Crystal, Symmetry, System, Method, Remark, Result
AgCuPS4, I-4, -3% biaxial strain in the (001) plane, AM05, -, theoretical band gap 0.00 eV
BaNi3Li2, P6/mmm, cell parameters taken from BaNi3Zn2, DFT (PBEsol), -, "resistivity times mean free path, ρλ (in the basal plane) 17.31 10⁻¹⁶ Ω m²; resistivity times mean free path, ρλ (along c) 46.18 10⁻¹⁶ Ω m²"
MgZn5SSe5, Pm, -, DD-r²SCANH, -, theoretical band gap 3.13 eV
ordered CaSe0.8Te0.2, I4/m, "biaxial ε∥ = -2%, (001) plane", DFT (r2SCAN), -, theoretical smallest direct gap 2.798 eV
WRu2, P63/mmc, -, DFT-LDA, -, volume 13.8 Å³ per atom
Sn2S3Se, Pmn21, -, r²SCAN+D3(BJ), -, lattice constant a 3.701 Å; lattice constant b 6.404 Å; lattice constant c 12.12 Å; density 4.771 g/cm³; mean distance to the nearest neighbour 2.592 Å; mean distance from Se to its 3 nearest neighbours 2.677 Å
Sc4GeSe2S, P2/m, -, DFT (PBEsol), without LO-TO splitting, highest zone-center phonon frequency 301 cm⁻¹
Ca2LaTaO6, C2/m, -, DFT (r2SCAN), -, volume 14.3 Å³ per atom
GaAl2PSb2, P3m1, -, DFT (PBEsol), -, shear modulus (Hill average) 33.23 GPa; Young's modulus (Hill average) 84.28 GPa; elastic constant C11 109.6 GPa; elastic constant C12 38.32 GPa; elastic constant C13 32.20 GPa; elastic constant C33 120.2 GPa
NbCu3, Pm-3m, -, PBEsol+DMFT, -, theoretical band gap 0.00 eV
scheelite-type BaWO4, I41/a, "biaxial ε∥ = -2%, (001) plane", evGW0@r²SCAN, -, theoretical smallest direct gap 7.388 eV
TaSnSe2, P-6m2, uniaxial [1-100] strain of -0.75%, rev-vdW-DF2, without LO-TO splitting, highest zone-center phonon frequency 276 cm⁻¹
AlSiS, R-3m, "biaxial ε∥ = +1.5%, (0001) plane", HLE17, -, theoretical band gap 2.12 eV
HgCd3O4, Pmmm, "+3% uniaxial strain along [010], other dimensions held", DFT (PBEsol), without LO-TO splitting, highest zone-center phonon frequency 379 cm⁻¹
YCd, R-3m, -, DFT (PBEsol), -, density of states within about 0.4 eV of the Fermi level 0.961 states/eV per atom; shear modulus (Hill average) 30.17 GPa; Young's modulus (Hill average) 78.31 GPa; elastic constant C11 116.2 GPa; elastic constant C12 43.99 GPa; elastic constant C13 33.47 GPa
NbW3CN3, P3m1, -, PET-OMat-S (machine-learned potential), -, volume 10.6 Å³ per atom
Ti4TaCo3, P4/mmm, -0.8% uniaxial strain along [110], WC, -, theoretical band gap 0.00 eV
HfSeH2, R3m, -, RPA@r²SCAN, -, formation energy -0.81 eV per atom
Na3HF2, Immm, -, N12-SX, -, theoretical smallest direct gap 7.018 eV
LiHfPtAl, F-43m, -, DFT (r2SCAN), -, density 10.93 g/cm³; mean distance to the nearest neighbour 2.719 Å; lattice constant a 6.279 Å; mean distance from the Al site to its 8 nearest neighbours 2.719 Å
In2GaAlP3Sb, Cm, "biaxial ε∥ = +2%, (001) plane", hybrid DFT (HSE06), -, theoretical band gap 0.96 eV
Cu2GaGe3, P-4m2, -, MACE-MPA-0 (machine-learned potential), -, shear modulus (Hill average) 10.47 GPa; Young's modulus (Hill average) 29.84 GPa; elastic constant C11 80.47 GPa; elastic constant C12 65.87 GPa; elastic constant C13 53.33 GPa; elastic constant C33 91.36 GPa
Al5InAs6, P-31m, -, PBEsol+D3(BJ), -, formation energy -0.20 eV per atom
NbS, P-6m2, -, PBEsol+DMFT, -, largest lasting moment of a d shell in the paramagnet 0.103 μB; largest instantaneous moment of a d shell 1.719 μB; mass enhancement of the quasiparticles 1.120